Calculated properties

## BiZr4As3Se4 (Cm, monoclinic)
AM05 results
remark: doubtful: it includes the strain energy of another functional's geometry
energy of mixing from ZrAsSe and ZrBiSe in the Immm structure: 7.965 meV/atom

## Bi3Zr4AsSe4 (Cm, monoclinic)
AM05 results
remark: doubtful: it includes the strain energy of another functional's geometry
energy of mixing from ZrAsSe and ZrBiSe in the Immm structure: 9.294 meV/atom